First-principles data

With LDA, we obtain for monoclinic ordered GeS0.125Se0.875 (space group No. 8) a harmonic average of the effective mass of holes over crystal directions of 0.352 mₑ.